PBEsol+D3(BJ) gives BeCd3Te3Se [R3m] (remark: doubtful: it includes the strain energy of another functional's geometry) an energy of mixing from BeCd3Se4 and BeCd3Te4 in the P-43m structure of 13.11 meV/atom.